Computed values

Q: What does r²SCAN+rVV10 with PBEsol's Born charges and ε∞ give for SrZrO$_3$ (strontium zirconate) (Pnma)?
A: The static relative permittivity (at 0 K) is 34.4.

Task: estimate the r²SCAN+rVV10 with PBEsol's Born charges and ε∞ result for GeO2 (I41/amd) (remark: this method missed its lab check).
Answer: static relative permittivity (at 0 K) 10.8